{"formula": "α-cristobalite SiO2(101) surface with 4.9 Si-CH3 groups per nm²", "case": "O atom (in O3; bonded to O, and to Si of the surface) of reacted O3 (turned into CH3O3 (with CH3 from the slab, on Si)), coverage 0.61 per nm²", "xc": "r2SCAN on r2SCAN+rVV10 geometries", "remark": "other products may be lower; less sure, as electrons probably drifted into a level that the hole pulls down", "q_Bader(O) with the core hole (hole charge included) [e]": -0.48, "number of electrons gained by the adsorbate on core-hole formation from Bader analysis, which overestimates the charge transfer": 0.32}
{"formula": "alpha-aluminum(III) oxide", "sg": "R-3c, No. 167", "case": "Ga_Al–O_i complex, charge 0", "xc": "r2SCAN", "Q_O (Bader, single atom at r = 3.5 Å from the defect centre) [e]": -1.68, "Q_O (Bader, single atom at r = 3.6 Å from the defect centre) [e]": -1.68, "Q_O (Bader, single atom at r = 4.6 Å from the defect centre) [e]": -1.68, "Q_Al (Bader, single atom at r = 4.8 Å from the defect centre) [e]": 2.52}
{"formula": "clean (-111) face of HfO2 in the monoclinic phase", "case": "surface O atom (bonded to O and 2 Hf; 1.5 Å below the adsorbate-free surface's top heavy atom; one of 2 alike) beside reacted XeF2 (split into Xe (on Hf) and 2 × F (on Hf)), coverage 0.76 per nm²", "xc": "r2SCAN on r2SCAN+rVV10 geometries", "remark": "other products may be lower", "Bader atomic charge q(O) in the electronic ground state [e]": -0.70, "CLS_max − CLS_min for O 1s over like atoms (initial state) [eV]": 0.16}